Calculated properties

compound	symmetry	system	method	result	experiment
monoclinic As1 Te2 Y3	C2/m	-	r2SCAN+rVV10	elongation of the equilibrium shape 1.02; flatness of the equilibrium shape 1.001; share of the equilibrium shape on its main form of face 66 %; mean surface energy of the equilibrium shape 0.70 J/m²; formation energy of a 5 nm particle -1.527 eV per atom; sphericity of the equilibrium shape 0.81	-
orthorhombic Bi1 Lu1 S3	Pnma	-	HSE06	calculated band gap 2.4 eV	-
beta-V2O5	P21/m	(001) surface	r2SCAN+rVV10	ionization energy 9.1 eV	-
tetragonal Ag1 In1 Se4 Sn1	I4̄	-	HSE06+D3	calculated least direct gap 1.58 eV; calculated band gap with spin-orbit coupling 1.46 eV; density 5.84 g/cm³; energy above competing phases 8 meV/atom	Ag1 In1 Se4 Sn1 (tetragonal): band gap 0.94 eV